Compound; Symmetry; Case; Method; Remark; Result
RhPdNiAl; F-43m, cubic; (110) surface plane, film thickness 8.4 Å; hybrid DFT (HSE06); -; "density of states within about 0.2 eV of the Fermi level 0.274 states/eV per atom; spin polarisation near the Fermi level -0.22 %; largest spin moment on one atom 1.346 μB"
InAlSe2; C2/m, monoclinic; -; SevenNet-0 (machine-learned potential); -; highest zone-centre vibration of the computed cell 394.9 cm⁻¹
TiRuSi; Pnma, orthorhombic; neutral interstitial Li (Li_{i}), 24-atom cell, μi = μi(pure element); DFT (r2SCAN); -; formation energy 2.34 eV
AuHgS; C2/m; -; DFT (PBEsol); -; electron effective mass 0.18 m_e
CsKPdH4; I-4m2; Ba substituting for Cs, 1 in 4; MACE-MPA-0 (machine-learned potential); -; substitution energy -1.23 eV
CoPt5Cu4; P4/mmm; -; DFT (r2SCAN); -; volume 13.5 Å³/atom
Sr2PdGa10; I4/mmm, tetragonal; (101) surface plane, film thickness 4.3 Å; SG4; -; theoretical band gap 0.00 eV
VWB2; Amm2, orthorhombic; -; vdW-DF-cx; -; density of states within about 0.4 eV of the Fermi level 0.430 states/eV per atom
SrCrMn2F8; Cmmm, orthorhombic; (100) surface plane, film thickness 7.0 Å; AM05; not the ground state; largest spin moment on one atom 4.687 μB
BaCrS2; P4/nmm; -; hybrid DFT (HSE06); doubtful; theoretical band gap 0.97 eV
TiAl3-type Pd3In; -; substitutional Sc impurity at the Pd site (Sc_{Pd}) (site 2 of 2), 1 out of 24; PET-OMAD-S (machine-learned potential); -; substitution energy -1.42 eV
FrY2F7; Cmmm, orthorhombic; neutral F vacancy (V_{F}) (site 2 of 3), 30-atom cell, μi = μi(pure element); DFT (r2SCAN); -; formation energy 6.90 eV
Ta2WCN2; P3m1, trigonal; neutral N vacancy (V_{N}) (next to 6 Ta), 24-atom supercell; DFT (PBEsol); -; density of states within about 0.4 eV of the Fermi level 0.254 states/eV per atom
NbW3Mo8; Cmmm; (010) surface, 9.4 Å film; DFT (PBEsol); -; surface energy 3.77 J/m2
NbMo15; Pm-3m; neutral Nb-on-Mo antisite (site 1 of 4), 32-atom cell; DFT (PBEsol); -; density of states within about 0.4 eV of the Fermi level 0.576 states/eV per atom
langasite-type Ba3Fe3Si2TaO14; -; neutral Ta-on-Fe antisite (Ta_{Fe}), 46-atom cell, μi = μi(pure element); hybrid DFT (HSE06); "not the ground state; doubtful: it includes the strain energy of another functional's geometry"; formation energy -2.68 eV
VSiTe; P4/nmm, tetragonal; isolated sheet, number of layers: 2; r2SCAN+D3(BJ); -; work function 4.55 eV
YPdZnGe2; I-4m2, tetragonal; substitutional Si impurity at the Ge site (Si_{Ge}), 1 out of 10; r2SCAN+D3(BJ); -; density of states within about 0.4 eV of the Fermi level 0.202 states/eV per atom
AgPSe; Pnma, orthorhombic; (100) surface plane, film thickness 6.1 Å; hybrid DFT (HSE06); -; work function 4.68 eV
HfMoGa6; P4/mmm, tetragonal; neutral Ga-on-Mo antisite (Ga_{Mo}), 32-atom supercell; DFT (r2SCAN); -; density of states within about 0.4 eV of the Fermi level 0.310 states/eV per atom
Fr3TeSe; P3, trigonal; neutral Fr vacancy (V_{Fr}) (site 2 of 2), 30-atom supercell; hybrid DFT (HSE06); -; "theoretical widest gap near the Fermi level 1.544 eV; largest spin moment on one atom 0.176 μB"
Ta5Nb3C4; Cm, monoclinic; neutral C vacancy (V_{C}) (next to 3 Nb and 3 Ta), 36-atom cell, μi = μi(pure element); DFT (r2SCAN); -; formation energy 3.28 eV
In5S8; I-4m2, tetragonal; substitutional Ge impurity at the In site (Ge_{In}) (4-fold site), 1 out of 10; DFT (r2SCAN); -; density of states within about 0.4 eV of the Fermi level 0.579 states/eV per atom
MgGaAlSe3Te; P1; -; DFT (r2SCAN); -; bulk modulus 37 GPa